Calculated properties

* Mg14NiMnO16 in P4/mmm, No. 123, at 300 K: r2SCAN+U frequency below which heat is carried (50%) 93 cm-1, frequency below which heat is carried (90%) 313 cm-1